Simulation summary

[DFT-r2SCAN] KNaF2 [R-3m, No. 166]: formation energy = -2.90 eV/atom
[r²SCAN with spin–orbit coupling] K3TlF4 [I4/mmm, No. 139]: valence-band spin splitting = 0.00 meV, linear spin-splitting coefficient for holes = 0.00 eV Å, CB spin splitting = 0.00 meV, k-linear conduction-band spin-splitting coefficient = 0.00 eV Å
[DFT-HSE06] Na4PbSi2S6 [C2, No. 5]: computed band gap E_g = 3.07 eV
[DFT-r2SCAN] LaYCo2Ge2C [Cm, No. 8]: mean Bader basin volume V_Bader of La = 20.7 Å³, mean Bader basin volume V_Bader of Y = 15.6 Å³, mean Bader basin volume V_Bader of Co = 13.7 Å³, mean Bader basin volume V_Bader of Ge = 21.9 Å³, mean Bader basin volume V_Bader of C = 13.2 Å³
[DFT-r2SCAN] SrAl2Si2 [P-3m1]: ε′(633 nm) = 18, optical dielectric constant (imaginary part, 633 nm) = 9.5
[DFT-r2SCAN] Mn2Au3Al3 [P63/mcm, No. 193]: Mn 3d orbital occupancy per atom = 5.6, Mn 3d-band center vs. E_F (occupied states) = -3.26 eV, Au 5d orbital occupancy per atom = 9.6, Au 5d-band center vs. E_F (occupied states) = -5.88 eV, Al 3p orbital occupancy per atom = 2.4, Al 3p-band center vs. E_F (occupied states) = -3.79 eV
[DFT-r2SCAN] YTiPd6 [P4/mmm, No. 123]: average Bader charge of Y = 1.72 e, average Bader charge of Ti = 1.59 e, average Bader charge of Pd = -0.55 e
[DFT-r2SCAN] LaAgSn [P-6m2, No. 187]: N(E_F) including spin-orbit coupling = 0.70 per eV per atom
[DFT-r2SCAN] Ti4V2C3As3 [C2/c]: average Bader charge of Ti = 1.59 e, average Bader charge of V = 1.36 e, average Bader charge of C = -1.92 e, average Bader charge of As = -1.11 e
[r²SCAN+rVV10] Sr4AsI5 [C2/m, No. 12]: average Bader charge of Sr = 1.49 e, average Bader charge of As = -2.03 e, average Bader charge of I = -0.79 e
[r²SCAN+rVV10] BaLa3Se4 [P63/mmc, No. 194]: Ba 5p orbital occupancy per atom = 6.0, Ba 5p-band center vs. E_F (occupied states) = -14.48 eV, La 5d orbital occupancy per atom = 2.1, La 4f orbital occupancy per atom = 0.2, La 4f-band center vs. E_F (occupied states) = -2.38 eV, Se 4p orbital occupancy per atom = 4.7
[r²SCAN+rVV10] CsRb2InCl6 [P21/c, No. 14]: average Bader charge of Cs = 0.87 e, average Bader charge of Rb = 0.87 e, average Bader charge of In = 1.76 e, average Bader charge of Cl = -0.73 e
[DFT-r2SCAN] MnNbPdSe4 [Cm, No. 8]: mean Bader basin volume V_Bader of Mn = 11.9 Å³, mean Bader basin volume V_Bader of Pd = 16.8 Å³, mean Bader basin volume V_Bader of Nb = 13.6 Å³, mean Bader basin volume V_Bader of Se = 26.1 Å³
[DFT-r2SCAN] Ta2Ru5SiB2 [P4/mbm, No. 127]: mean Bader basin volume V_Bader of Ta = 12.6 Å³, mean Bader basin volume V_Bader of Ru = 14.9 Å³, mean Bader basin volume V_Bader of Si = 10.6 Å³, mean Bader basin volume V_Bader of B = 7.1 Å³
[r²SCAN+U+rVV10 shifted to the HSE06 gap] FeSbO2Cl [P1]: threshold energy for direct absorption of 1 per micrometer = 3.38 eV, computed absorption onset relative to the band gap = 0.16 eV, threshold energy for direct absorption of 10 per micrometer = 4.70 eV, α_dir(589 nm) = 0.00 per μm, maximum theoretical PV efficiency for a 0.5-micrometer-thick absorber (direct absorption only) = 1.6 %
[DFT-HSE06] K4BiNp3S8 [R-3m]: computed band gap E_g = 1.62 eV
[DFT-r2SCAN] MgPt2Ga [I4/mmm, No. 139]: interband imaginary permittivity ε″ at 0.5 eV = 12, interband imaginary permittivity ε″ at 0.75 eV = 26, interband imaginary permittivity ε″ at 1 eV = 24, interband imaginary permittivity ε″ at 1.25 eV = 18, interband imaginary permittivity ε″ at 1.5 eV = 14, interband imaginary permittivity ε″ at 2 eV = 10
[DFT-r2SCAN] Zr2Ni4AlSi3 [P-4m2]: interband imaginary permittivity ε″ at 0.5 eV = 51, interband imaginary permittivity ε″ at 0.75 eV = 37, interband imaginary permittivity ε″ at 1 eV = 27, interband imaginary permittivity ε″ at 1.25 eV = 21, interband imaginary permittivity ε″ at 1.5 eV = 15, interband imaginary permittivity ε″ at 2 eV = 15
[r²SCAN+rVV10] La5GeTe4 [I4/m, No. 87]: second-order elastic constant C11 = 129 GPa, second-order elastic constant C12 = 33.1 GPa, second-order elastic constant C13 = 14.4 GPa, second-order elastic constant C33 = 155 GPa, second-order elastic constant C44 = 17.7 GPa, second-order elastic constant C66 = 33.9 GPa
[DFT-r2SCAN] ScTa2B6 [P6/mmm, No. 191]: density of electronic states at ε_F = 0.20 per eV per atom
[DFT-r2SCAN] CaAu5Zn2 [Immm]: free-carrier plasma energy without interband screening = 5.67 eV, smallest principal Drude plasma energy ħω_p = 4.69 eV, plasmonic figure of merit −ε′/ε″ at 633 nm = 1.2, solar absorptance at zero transmittance = 25 %, visible light transmittance of a 10 nm film = 32 %, width of the photon-energy range with hyperbolic dispersion = 0.00 eV
[r²SCAN+rVV10] BiSb2 [Cm]: intensity reflection coefficient at 450 nm = 79 %, intensity reflection coefficient at 550 nm = 77 %, intensity reflection coefficient at 633 nm = 72 %, intensity reflection coefficient at 650 nm = 71 %
[r²SCAN+rVV10] Na2LiTlBr4 [Cmcm, No. 63]: Li quadrupolar coupling constant C_Q (absolute value) = 0.0069 MHz, highest Li NQR frequency = 0.0035 MHz, electric field gradient (EFG) V_zz at thallium nuclei = 2.72 ×10²¹ V/m², Tl quadrupolar asymmetry parameter η_Q = 0.74
[r²SCAN+rVV10] AlTe [C2/m]: bandgap pressure coefficient α_P = -152 meV/GPa, computed dE_g/d ln V = 2.79 eV, computed derivative of the smallest direct gap with respect to ln V = 2.23 eV, bulk modulus under hydrostatic loading = 18.3 GPa
[DFT-HSE06] tephroite (Mn2SiO4): computed band gap E_g = 3.79 eV
[DFT-r2SCAN] PbAuO2 [P-1, No. 2]: electric field gradient (EFG) V_zz at lead nuclei = -43.4 ×10²¹ V/m², Pb quadrupolar asymmetry parameter η_Q = 0.20
[DFT-r2SCAN] Mg3MnRh4 [Pmmm, No. 47]: second-order elastic constant C44 = 53.4 GPa, second-order elastic constant C55 = 88.5 GPa, second-order elastic constant C66 = 89.9 GPa
[DFT-r2SCAN] LiBa3Pu2O9 [Cm, No. 8]: CBM effective mass = 19.00 m₀
[DFT-r2SCAN] LiCoGe [P4/nmm, No. 129]: interband imaginary permittivity ε″ at 3 eV = 11, interband imaginary permittivity ε″ at 5 eV = 7.7
[DFT-r2SCAN] RbSbO(OH)4 [P-1, No. 2]: ΔE_hull = 0.0 meV/atom, cohesion energy = 3.84 eV/atom, calculated density = 3.81 g/cm^3, formation enthalpy with spin-orbit coupling = -1.397 eV/atom
[r²SCAN+U] Sr3Mn2O8 [R-3m, No. 166]: bulk modulus K = 91 GPa
[r²SCAN shifted to the HSE06 gap] PuO(OH) [P21/m, No. 11]: refractive index approximately perpendicular to (001) at a wavelength of 589 nm = 2.02, refractive index n at 8° from [100] (λ = 589 nm) = 2.09, n (E ∥ b, λ = 589 nm) = 2.16